According to HSE06 ΔSCF on r2SCAN geometries, Ta on Hf's site next to interstitial H in HfZrO4 [Pc] (polar orthorhombic phase, Hf and Zr in alternate (001) planes, charge -2, atom: Ta with 1 H at 1.79 Å and 6 O at 2.07 to 2.27 Å, part of the defect) (remark: such values missed their lab check, which had only other elements; the frozen core may make Ta's shifts 10 to 20% too large) has a core-level Ta 4f binding-energy shift (relative to Ta on Hf's site at charge +1) of -2.96 eV.